| compound | space group | functional | remark | formation energy per atom [eV/atom] |
|---|---|---|---|---|
| Ba3GeTe4 | No. 123 | r2SCAN | - | -1.5 |
| Li2NbVS4 | No. 187 | WC | doubtful: it includes the strain energy of another functional's geometry | -1.3 |
| MgTiRh4Zn2 | No. 119 | r2SCAN+SOC | doubtful: it includes the strain energy of another functional's geometry | -0.7 |
| LiNGeO | No. 148 | MACE-MPA-0 (machine-learned potential) | - | -0.5 |
| Ga3AlN3As | Pm | PET-MAD-S 1.6 (machine-learned potential) | - | -0.5 |
| Mn5Si2 | No. 12 | PBEsol | - | -0.4 |
| GdSbSO2 | No. 8 | PBEsol | - | -1.9 |
| In3GaSe3S | No. 8 | MACE-MPA-0+D3(BJ) (machine-learned potential) | - | -0.5 |